DFT results

crystal & case & method & remark & C 1s binding energy (referenced to the vacuum level of the adsorbate-free surface, calibrated to one measured line) [eV] \\
\hline
α-cristobalite SiO2(101) with 4.9 single silanols per nm² & C atom (in a molecule with no bond to the surface; bonded to 2 H, C and P) of intact adsorbed BuPO3H2, coverage 0.61 per nm² & r2SCAN ΔSCF on r2SCAN+rVV10 geometries & its lab check passed, but had no case like this & 290.75 \\